DFT results

1. BiIn3S4 (space group Cc), S on In's site, site 4a at 0.03 0.39 0.78: r2SCAN+rVV10 with HSE06 band edges (remark: further charges may be stable) transition level (3+/+) above Ev 0.41 eV, transition level (3+/+) below Ec 0.80 eV
2. O5Sn2Zn (space group #63), aluminum on the tin site: DFT-HSE06 donor level (+/0) above Ev 0.62 eV, donor level (+/0) below Ec 2.12 eV, acceptor level (0/−) above Ev 0.77 eV, acceptor level (0/−) below Ec 1.97 eV
3. MgHgCd2Se4 (space group I-42m), Se vacancy: r2SCAN+rVV10 with HSE06 band edges (remark: further charges may be stable) transition level (2+/0) above Ev 0.82 eV, transition level (2+/0) below Ec 0.78 eV
4. Sr2ZnO3 (space group Pnma), interstitial Sr: DFT-HSE06 (remark: further charges may be stable) double donor level (2+/+) above Ev 4.19 eV, double donor level (2+/+) below Ec 0.11 eV, donor level (+/0) above Ev 4.27 eV, donor level (+/0) below Ec 0.03 eV
5. Ca5Ga2Sb6 (space group #55), carbon on the antimony site, 4g site at (0.16, 0.82, 0): DFT-HSE06 acceptor level (0/−) above Ev 0.02 eV, acceptor level (0/−) below Ec 0.35 eV
6. Y2Te3 (space group R-3m), interstitial H: r2SCAN+rVV10 with HSE06 band edges transition level (+/−) above Ev 0.73 eV, transition level (+/−) below Ec 0.78 eV
7. Cu2In2STe3 (space group #5), vacancy on the copper sublattice: r2SCAN+rVV10 with HSE06 band edges acceptor level (0/−) above Ev 0.03 eV, acceptor level (0/−) below Ec 0.96 eV
8. AgIn2SbTe2 (space group #36), hydrogen at an interstitial site: r2SCAN+rVV10 with HSE06 band edges (remark: further charges may be stable) transition level (+/−) above Ev 0.45 eV, transition level (+/−) below Ec 0.02 eV
9. Ba3Nb2O18P4 (space group #2), carbon on the oxygen site, 2i site at (0.05, 0.19, 0.22): DFT-HSE06 (remark: further charges may be stable) donor level (+/0) above Ev 3.24 eV, donor level (+/0) below Ec 1.66 eV, acceptor level (0/−) above Ev 3.53 eV, acceptor level (0/−) below Ec 1.36 eV, double acceptor level (−/2−) above Ev 3.75 eV, double acceptor level (−/2−) below Ec 1.15 eV
10. Ca2SrTe3 (space group #71), lithium on the strontium site: DD-RSH-CAM (remark: further charges may be stable) transition level (+/−) above Ev 0.21 eV, transition level (+/−) below Ec 2.55 eV
11. OTeZr (space group #129), hydrogen at an interstitial site: DD-RSH-CAM transition level (+/−) above Ev 0.41 eV, transition level (+/−) below Ec 0.89 eV
12. Mg4O9Sb2 (space group #165), antimony on the magnesium site, Wyckoff 4d, x = 1/3, y = 2/3, z = 0.02: DFT-HSE06 transition level (3+/+) above Ev 2.85 eV, transition level (3+/+) below Ec 1.97 eV
13. SrMg2As2 (space group P-3m1), interstitial As: DFT-HSE06 (remark: further charges may be stable) acceptor level (0/−) above Ev 1.07 eV, acceptor level (0/−) below Ec 0.88 eV
14. Ba3P2Se8 (space group #14), bromine on the selenium site, reduced coordinates (0.12, 0.55, 0.15), position 4e: DFT-HSE06 (remark: further charges may be stable) transition level (+/−) above Ev 1.18 eV, transition level (+/−) below Ec 0.85 eV
15. oldhamite (CaS), sulfur self-interstitial: DFT-HSE06 donor level (+/0) above Ev 0.38 eV, donor level (+/0) below Ec 3.04 eV
16. Ba2GeO4 (space group P21/c), Ho on Ba's site, site 4e at 0.04 -0.0 0.3: r2SCAN with HSE06 band edges (remark: 4f levels left out) transition level (+/−) above Ev 4.16 eV, transition level (+/−) below Ec 1.66 eV
17. CuSTeY (space group #14), fluorine on the sulfur site: r2SCAN with HSE06 band edges donor level (+/0) above Ev 1.12 eV, donor level (+/0) below Ec 0.01 eV
18. Bi2In4S9 (space group P-3c1), interstitial S: DFT-HSE06 (remark: further charges may be stable) transition level (4+/2+) above Ev 0.24 eV, transition level (4+/2+) below Ec 1.71 eV, transition level (2+/0) above Ev 0.75 eV, transition level (2+/0) below Ec 1.20 eV, transition level (0/2−) above Ev 1.78 eV, transition level (0/2−) below Ec 0.17 eV
19. fluorite CaF2, complex of a vacancy on the fluorine sublattice and yttrium on the calcium site: DFT-HSE06 double donor level (2+/+) above Ev 6.99 eV, double donor level (2+/+) below Ec 2.46 eV, donor level (+/0) above Ev 7.67 eV, donor level (+/0) below Ec 1.79 eV, acceptor level (0/−) above Ev 9.14 eV, acceptor level (0/−) below Ec 0.31 eV
20. CuP2Se (space group Pbca), As on Se's site: r2SCAN+rVV10 with HSE06 band edges acceptor level (0/−) above Ev 0.71 eV, acceptor level (0/−) below Ec 0.75 eV
21. Br2LaS2Sb (space group #14), vacancy on the lanthanum sublattice, reduced coordinates (0.38, 0.62, 0.26), position 4e: DFT-HSE06 (remark: further charges may be stable) transition level (+/−) above Ev 0.75 eV, transition level (+/−) below Ec 2.24 eV, transition level (−/3−) above Ev 1.74 eV, transition level (−/3−) below Ec 1.25 eV
22. Mo2N7Sr5 (space group #2), sulfur on the nitrogen site, 2i site at (0.47, 0.35, 0.42): r2SCAN with HSE06 band edges (remark: further charges may be stable) donor level (+/0) above Ev 1.27 eV, donor level (+/0) below Ec 0.82 eV
23. wurtzite AlN (space group P63mc), B on Al's site next to Ge on Al's site: PBE0 transition level (+/−) above Ev 4.85 eV
24. FMgSbSr (space group #129), carbon on the antimony site: DFT-HSE06 acceptor level (0/−) above Ev 0.99 eV, acceptor level (0/−) below Ec 0.70 eV